| Crystal | Space group | Functional | Density [g/cm³] | Energy above competing phases [meV/atom] | Cohesive energy [eV/atom] | States at Fermi level [per eV per atom] | experimental value |
|---|---|---|---|---|---|---|---|
| orthorhombic ZrB | Pnma, no. 62 | DFT-PBE | 6.25 | 69 | 6.92 | 0.69 | ZrB (NaCl type, Fm-3m): density 6.7 g/cm³ (from X-rays) |